Computed values

Within PBE+D3(BJ), TaZr2HfS8 in #3 is found to have a lattice parameter along the a axis of 5.743 Å, a lattice parameter b of 7.077 Å, a c-axis length of 6.128 Å, a theoretical density of 5.322 g/cc, an average distance from each atom to its closest neighbor of 2.496 Å and a lattice angle β of the conventional cell of 90.03 °. Within PBEsol, ordered W0.5Mo0.5Si2 in #12 is found to have a lattice parameter along the a axis of 8.450 Å, a lattice parameter b of 3.198 Å, a c-axis length of 6.396 Å, a theoretical density of 8.139 g/cc, an average distance from each atom to its closest neighbor of 2.592 Å and a lattice angle β of the conventional cell of 112.2 °. Within r2SCAN, the (100) surface of Ti4CN in Cmmm (10.6 Å film) is found to have a vacuum work function of 3.6 eV. Within PBE, NaLiSe2 in P3m1 is found to have a me* of 0.21 m_e. SrCa3O4 in R-3m was studied in SevenNet-l3i5 (machine-learned potential), where its bulk modulus B0 equals 96 GPa. Within r2SCAN+SOC, W4MoN5 in Amm2 is found to have an E_f of -0.2 eV atom⁻¹. Within HSE06@PBE, the (100) surface plane of body-centered tetragonal zinc(II) oxide (8.3 Å thick film) is found to have an ionisation energy of 7.1 eV. When ZnO (P63mc) is measured, the ionisation energy is 7.3 eV (n-type, photoelectric emission). Within PBEsol, the (10-10) surface plane of Mg5Ge in #155 (7.8 Å thick film) is found to have a vacuum work function of 3.6 eV. A sheet of InTe in P63/mmc (1 layer) was studied in LDA, where its me* equals 0.14 m_e. rhombohedral Sb in R-3m (under -2% of biaxial strain in the (0001) plane) was studied in PBEsol, where its lattice parameter along the a axis equals 4.240 Å and its c-axis length equals 11.30 Å. Measurements on unstrained Sb (A7, R-3m) find a = 4.301, c = 11.232 Å (78 K). Within PBE, the (101) surface plane of Mn2LaSi2 in #139 (7.5 Å thick film) is found to have an average DOS within approximately ±0.2 eV of the Fermi level of 0.828 states/eV per atom, a spin polarization near EF of -5.31 % and a largest local spin magnetic moment μ_spin of 2.616 μ_B. In2AlPSb2 in P3m1 was studied in PBE, where its average DOS within approximately ±0.2 eV of the Fermi level equals 0.059 states/eV per atom. The (11-20) surface plane of copper gallium disulfide in #156 (5.6 Å thick film) was studied in PBEsol, where its ionisation energy equals 5.3 eV. The (100) surface plane of FeCo in #65 (8.3 Å thick film) was studied in LDA (VWN) (remark: doubtful: it includes the strain energy of another functional's geometry), where its surface formation energy equals 3.2 J/m^2. A sheet of ordered GeAs0.5P0.5 was studied in PET-OMAD-S (machine-learned potential), where its E_f equals 0.0 eV atom⁻¹. Within PBE, the (001) surface of CoGa2 in P4/mmm (22.8 Å film) is found to have a surface formation energy of 1.1 J/m^2.